DFT results

formula & symmetry & system & theory & remark & formation enthalpy [eV] \\
\hline
BaCaBiBr & #166 & Br_Bi (q = 0) center, 32-atom supercell, elemental reference states & WC & doubtful: it includes the strain energy of another functional's geometry & 0.76 \\